{"formula": "InGaZnO4 (amorphous)", "case": "O atom (bonded to 1 In, 1 Ga and 1 Zn; 2.20 Å from the defect) at interstitial H (charge -1; as a hydroxyl; nearest metals Ga at 2.5 Å, Ga at 2.5 Å, Ga at 2.8 Å, Ga at 2.9 Å and In at 3.0 Å)", "xc": "LAK on r²SCAN geometries", "remark": "such values missed their lab check; a learned potential made the glass; metals trap two of the electrons, and in HSE06 such forms are almost never as stable as charge +1; includes a lasting rearrangement of the glass", "nuclear quadrupole coupling constant C_Q of ¹⁷O [MHz]": 2.86}
{"formula": "surface-bound NH2 on the (111) facet of platinum", "case": "cell cross-section 1.29 nm^2", "xc": "r²SCAN+rVV10//rev-vdW-DF2", "remark": "the surface itself rearranges", "average formation energy per adsorbed species at 7.8 per square nanometre, relative to NH3 and H2 in the gas phase [eV]": 0.11}
{"formula": "Si(100)-(2×1):Br with one Br per dimer Si atom", "case": "one impact of a neutral 25 eV Ar atom, incident along the normal, on a line that passes 0.93 Å from Br 2.1 Å above the top and 0.70 Å from Si at the top, slab at 0 K", "xc": "RPBE on r²SCAN geometries", "remark": "not checked against measurements; one trajectory, not a mean", "net energy change of the relaxed slab plus any departed species at rest, relative to the pristine slab and the free projectile [eV]": 6.47}
{"formula": "ordinary-density a-SiO2 constructed with a bond-switching algorithm", "case": "one H2 molecule, most stable site in a single supercell, center 3.09 Å from the nearest unperturbed host atom, shortest guest–host distance d(H–O) = 2.74 Å", "xc": "r²SCAN+rVV10", "remark": "not checked against measurements; the glass is a bond-switching model", "solution energy E_sol (gas-phase reference, negative = bound) [eV]": -0.14, "vibrational zero-point contribution to the solution energy E_sol [eV]": 0.05}
{"formula": "Rh(hfac) adsorbed on Rh(111)", "case": "hfac: hexafluoroacetylacetonate", "xc": "rev-vdW-DF2", "remark": "this method missed its lab check", "formation energy relative to Rh(s), H2O(g), CH4(g), HF(g) and H2(g) [eV]": 9.75}
{"formula": "loss of one H atom from adsorbed AlHCl2 to the surface, forming AlCl2* and H*, on Al-terminated CuAl2(001) (θ phase)", "xc": "harmonic transition-state theory on optB88-vdW//rev-vdW-DF2", "remark": "the same calculation in rev-vdW-DF2 missed its lab check on barriers", "decadic logarithm of the forward rate coefficient in s⁻¹ at 200 °C": 9.4, "decadic logarithm of the forward rate coefficient in s⁻¹ at 300 °C": 10.1, "decadic logarithm of the forward rate coefficient in s⁻¹ at 400 °C": 10.5, "log10 of the reverse rate constant in s⁻¹ at 300 °C, per site at unit coverages": 10.2, "log10 of the reaction probability per gas-surface collision at 300 °C": 0.0}
{"formula": "alpha-Si3N4", "sg": "P31c", "case": "As on Si's site, on the 6c site with 4 N neighbours at a mean 1.74 Å, with the pure elements as reservoirs", "xc": "r²SCAN with HSE06 band edges", "remark": "not checked against measurements", "ΔHf (EF = E_VBM + Eg/2) [eV]": 5.53, "favoured charge state with the Fermi energy at the middle of the band gap [e]": 1}
{"formula": "4H-SiC", "sg": "P63mc", "case": "O on C's site next to a vacancy of Si, 4H polytype, charge +1, spin 3/2, on the hexagonal site of C and the quasi-cubic site of Si, about Cs symmetry, nucleus: Si with 4 C at 1.85 to 1.89 Å, 1.85 Å from the atom with the most spin, mean of 4 alike", "xc": "HSE06", "remark": "a state with opposed spins is lower; not HSE06's ground state", "atomic spin population (Voronoi partitioning) [electrons]": 0.013, "l = 0 projected spin population in the atom's PAW sphere [electrons]": -0.004, "p contribution to the site's PAW-sphere spin magnetisation [electrons]": -0.009, "d-orbital spin population in the atom's PAW sphere [electrons]": 0.013}
{"formula": "AlMe2Cl adsorbed on bare α-MoO3(010)", "case": "intact molecule, surface coverage 0.77 nm^-2", "xc": "HSE06-D3//r²SCAN+rVV10", "remark": "not checked against measurements; the gap nearly closes, so it's sensitive to the cell and method; counts from the monomer, though the vapour can be largely dimers; at best metastable, as a reacted form is lower in r2SCAN+rVV10", "ΔE_ads (negative means binding) [eV]": -0.82}
{"formula": "gas-phase reaction Al(CH3CH(CH2)CH3)2Cl → Al(CH3CH(CH2)CH3)Cl + CH3CH(CH2)CH3", "xc": "a collision-limit estimate on r²SCAN-D4//PBE0-D3(BJ) with Lindemann falloff", "remark": "not checked against measurements", "log10 of the upper-bound rate coefficient in s⁻¹ (300 °C, 100 Pa N2 buffer gas)": -6.8}
{"formula": "dissociative electron capture by gaseous YCl2(NCO) to form the YCl2⁻ anion and neutral NCO", "xc": "r²SCAN-D4//ωB97X-D3(BJ)", "remark": "not checked against measurements", "0 K thermochemical threshold energy [eV]": 4.03}
{"formula": "alpha-aluminum oxide", "case": "Zr(Al), direction-averaged, q = +1, n_def = 1e20 cm⁻³, carrier-phonon scattering not included", "xc": "PBEsol (partly with r²SCAN force constants) + T-matrix and Boltzmann transport", "remark": "the same calculation in r2SCAN missed its lab check on dopants that give free carriers; the defect's scattering is probably a little low", "κ_lat at 300 K with the defect modeled as a pure force-constant perturbation [W/(m·K)]": 30.0}
{"formula": "a-HfO2 with an OH site density of 6.7 sites/nm²", "case": "HfI4 adsorbed on a full inhibitor layer of (dimethylamino)trimethylsilane (bound by SiMe3(NMe2) + H* → SiC3H9* + C2H7N; 2.5 per nm²), less one molecule per cell,, simulation cell cross-section 1.19 nm²", "xc": "transition-state theory on r²SCAN+rVV10", "remark": "not checked against measurements; it binds more strongly between the inhibitors; one patch of a glass that a learned potential made; with estimated vibrations", "Arrhenius activation energy Ea,des for desorption of the intact molecule, T = 250 °C [eV]": 1.32, "log₁₀ of the Arrhenius prefactor for desorption of the intact molecule, in s⁻¹, at 250 °C": 19.2, "lg(k_des/s⁻¹), molecular desorption, T = 150 °C": 3.5, "lg(k_des/s⁻¹), molecular desorption, T = 250 °C": 6.5, "lg(k_des/s⁻¹), molecular desorption, T = 350 °C": 8.6}
{"formula": "trivalent silicon defect bonded to two Si atoms and one O atom near the interface of Al-doped HfO2/SiO2 on Si(001)", "case": "0.5 Å into the Si from interface 4, the lower (001) face of Si against SiO2, Fermi level at the VBM of Si, against H2 molecules", "xc": "HSE06", "remark": "one site in one model; not checked against measurements", "E^f (q = +1), H-passivated site as reference [eV]": 1.11, "E^f (q = 0), H-passivated site as reference [eV]": 1.38, "E^f (q = -1), H-passivated site as reference [eV]": 2.51}
{"formula": "solid Rh2(C8H10F3N2)4 (C8H10F3N2 has SMILES CC(C)(C)c1cc(C(F)(F)F)[n-]n1)", "case": "molecular crystal, space group I41/a, 2 formula units per primitive cell, an ordered model of a disordered crystal", "xc": "rev-vdW-DF2", "D_calc [g/cm^3]": 1.726, "lattice constant a [Å]": 19.165, "lattice constant c [Å]": 10.168}
{"formula": "reactant complex of the gas-phase ligand exchange Rh(acac)3 + BH3 → RhH(acac)2 + BH2OC(CH3)(CHC(CH3)(O))", "case": "singlet; acac: acetylacetonate", "xc": "PBE0-D3(BJ)//ωB97X-D3(BJ)", "remark": "not checked against measurements", "relative enthalpy at 298 K (vs. separated reactants) [kJ/mol]": -67.0}
{"formula": "[Zn(H2O)6]²⁺(aq) + C2H4N4(aq) ⇌ [Zn(C2H4N4)(H2O)5]²⁺(aq) + H2O", "case": "ligand, in any protonation state: 3-amino-1,2,4-triazole", "xc": "ωB97M-V/SMD//B3LYP-D4 with 12 explicit outer waters plus a DLPNO-CCSD(T) correction found without them", "remark": "the same calculation in ωB97M-V/SMD missed its lab check; the method's mean absolute error on like measurements is 2.3 log units", "log10 of the association constant at 25 °C": 4.1}
{"formula": "a-Al2O3-coated ZnO(11-20)", "case": "Al atom (bonded to 4 O at 1.77 to 1.79 Å; 0.8 Å into the amorphous Al2O3 from the interface) in a stack", "xc": "PBEsol ΔSCF on HSE06 geometries", "remark": "atoms' shifts narrowly missed their lab check; one small model of the interface; the frozen core made Al's shifts 12% off in test molecules", "ΔBE(Al 2p) vs. the amorphous Al2O3 interior mean [eV]": -0.11, "initial-state shift ΔEB of the Al 2p level relative to its mean in the interior of the amorphous Al2O3 [eV]": -0.01, "electronic relaxation contribution to the Al 2p BE shift from the average over interior aluminum atoms of the amorphous Al2O3 [eV]": -0.10}
{"formula": "a shorted capacitor of polar (Pca21) ZrO2 (001) between Pd(111) electrodes", "case": "8 cation planes thick, fcc Pd strained to fit the film, abrupt single-domain model, polarization counted from cubic fluorite, at the interface that the polarization points toward", "xc": "r²SCAN+rVV10", "remark": "not checked against measurements; the electrode is strained by up to 5.9%", "interfacial separation (outermost film cations to first electrode plane) [Å]": 2.40, "buckling of the first electrode layer [Å]": 0.03, "Q_Bader/A of the electrode's nearer half [e/nm²]": -2.25, "mean Bader charge q_Bader of the film's outermost O [e]": -1.22, "maximum height of the film's O atoms above its outermost cation plane [Å]": 0.25}
{"formula": "a single Mo adatom on W(110) under 1.5% of biaxial tension", "xc": "transition-state theory on r²SCAN+rVV10", "remark": "not checked against measurements", "per-path rate constant for hopping in the lowest-barrier direction at 25 °C [s⁻¹]": 0.016, "per-path rate constant for hopping in the lowest-barrier direction at 100 °C [s⁻¹]": 11, "per-path rate constant for hopping in the lowest-barrier direction at 250 °C [s⁻¹]": 18000, "per-path rate constant for hopping in the lowest-barrier direction at 400 °C [s⁻¹]": 1.1e+06}
{"formula": "amorphous Ga-Zn-O with Ga:Zn = 2:1", "case": "Ga atom (bonded to 5 O; 3.54 Å from the defect) at an O vacancy (charge +2; the missing O was bonded to 1 Ga and 2 Zn; nearest metals Ga at 1.9 Å, Zn at 2.9 Å, Ga at 2.9 Å, Zn at 3.0 Å and Zn at 3.1 Å)", "xc": "r2SCAN", "remark": "such values missed their lab check; a learned potential made the glass", "⁷¹Ga quadrupole coupling C_Q (eQV_zz/h) [MHz]": 11.3, "EFG asymmetry parameter η": 0.81}
{"formula": "polar orthorhombic (Pca21) Hf0.5Zr0.5O2 with Dy on 12.5% of the cation sites and compensating vacancies on 3.12% of the O sites", "case": "stress-free, one quasi-random Hf14Zr14Dy4O62 cell", "xc": "HSE06", "remark": "not checked against measurements", "isotropic aggregate bulk modulus, (KV + KR)/2 [GPa]": 198, "shear modulus G (VRH) [GPa]": 89}
{"formula": "surface reaction SiO(ads) → O(ads) + Si(ads) on Al/Sc-terminated Al3Sc(111)", "xc": "optB88-vdW//rev-vdW-DF2", "remark": "the same calculation in rev-vdW-DF2 missed its lab check", "activation barrier relative to the adsorbed reactant [eV]": 0.09, "transition-state energy referenced to the vapor-phase reactant [eV]": -2.51}
{"formula": "gallium(III) arsenide (GaAs)", "case": "Pt(Ga), μ_tot(q = -1) = 0 μB, μ_tot(q = -2) = 1 μB", "xc": "HSE06", "remark": "the spin is unsure", "double acceptor level (-/2-) above Ev [eV]": 1.17, "double acceptor level (-/2-) below Ec [eV]": 0.18}
{"formula": "gaseous Zr(NH2NH)F3", "xc": "ωB97X-D3(BJ)", "dipole moment μ [D]": 4.99}
{"formula": "gaseous SnF4(NCMe)", "case": "NCMe: acetonitrile", "xc": "PBE0-D3(BJ)", "interatomic distance between the central tin atom and the fluorine atom of the ligand [Å]": 1.897, "interatomic distance between the central tin atom and the nitrogen atom of the ligand [Å]": 2.299, "partial charge on the central Sn from IAO population analysis [e]": 2.16, "net Bader charge on the Sn center [e]": 2.75}
{"formula": "the gas-phase protolysis Ni(CH2CHCH2)2 + HCOOH → Ni(CH2CHCH2)(HCOO) + CH3CHCH2", "xc": "ωB97X-D3(BJ)", "ΔSr(T = 298 K, P = 1 bar) [J/(mol K)]": 18.8, "ΔZPE of reaction [kJ/mol]": -1.1}
{"formula": "interfacial Ti in the Mo(110)/SiO2(0001) coincidence interface (crystalline SiO2, α-quartz structure, O-terminated)", "case": "one solute per 1.19 nm² of interface, lattice-matched at 17:6 surface cells with a 4.7° twist, mismatch strain of -0.9% and -4.3% taken up by SiO2", "xc": "RPBE", "remark": "the same calculation in r2SCAN missed its lab check; an idealized interface, with no sites tried inside the SiO2; the partner has distorted; the conductor would break within itself first; the fracture surfaces are metastable; the bare oxygen-rich face may have a lower form", "effect of solute on work of separation, per solute atom, Rice-Wang (positive = cohesion-enhancing, negative = embrittling), Mo-side fracture surface carrying the solute [eV]": 0.79}
{"formula": "rutile SnO2", "sg": "P42/mnm", "case": "Ga on Sn's site, charge +1, spin 1, about C2v symmetry, nucleus: Sn with 6 O at 2.06 to 2.07 Å, 4.68 Å from the atom with the most spin, mean of 2 alike", "xc": "r²SCAN on HSE06 geometries", "atomic spin population (Voronoi partitioning) [electrons]": -0.001}
{"formula": "SiH2I2 on an otherwise clean Ru(0001) surface", "case": "coverage 0.99 per nm², reacted: split into Si (on Ru), 2 × H (on Ru) and 2 × I (on Ru), 2 Si-H and 2 I-Si bonds opened", "xc": "r²SCAN+rVV10", "remark": "this method missed its lab check", "reactive adsorption energy from the gas (negative if exothermic) [eV]": -6.29}
{"formula": "the gas-phase dissociative ionization e⁻ + PH2(CF3) → PH(CF3)⁺ (rearranged) + H + 2 e⁻", "xc": "ωB97M-V//ωB97X-D3(BJ)", "remark": "not checked against measurements", "0 K thermochemical threshold energy [eV]": 11.76}
{"formula": "Ruddlesden-Popper Ca3Ti2O7", "case": "(001) film at +2% biaxial strain, space group Cmc21, the ideal Ruddlesden-Popper cell's axes a ≤ b", "xc": "PBEsol on r²SCAN+rVV10 geometries", "remark": "not checked against measurements", "average BEC of Ca along a [e]": 2.39, "⟨Z*bb⟩ of Ca [e]": 2.39, "mean cc component of the Born effective charge tensor of Ca [e]": 2.59, "average BEC of Ti along a [e]": 6.23, "⟨Z*bb⟩ of Ti [e]": 6.23, "mean cc component of the Born effective charge tensor of Ti [e]": 5.72}